DFT results

With mBJ, we obtain for beta-lithium antimonide (uniaxial strain ∥ [110]: +1.6%, transverse dimensions constant) a calculated E_g of 1.1 eV. Measurements on unstrained Li3Sb (β, Fm-3m) find a band gap of 1.25 eV.